With r2SCAN meta-GGA, we obtain for Sn2Sb2Te3S2 in Cm (-1.5% biaxial strain in the (100) plane) (remark: doubtful: the cell's symmetry or starting geometry may have kept it from a lower structure) a min. Sn–1NN distance of 2.541 Å, a longest Sn bond length in the first coordination shell of 3.552 Å and an ε_zz (z normal to the (100) plane) of 0.006 %.

With r2SCAN meta-GGA, we obtain for Cd4SnSiO8 in P2/m a min. Sn–1NN distance of 2.064 Å and a longest Sn bond length in the first coordination shell of 2.075 Å.

Calculations on Ge2Sn2TeSSe2 in #8 with r²SCAN+rVV10 yield a min. Sn–1NN distance of 2.633 Å and a longest Sn bond length in the first coordination shell of 3.276 Å.

Calculations on PtSn2S6 in #12 with HSE06+D3 yield a min. Sn–1NN distance of 2.538 Å and a longest Sn bond length in the first coordination shell of 2.564 Å.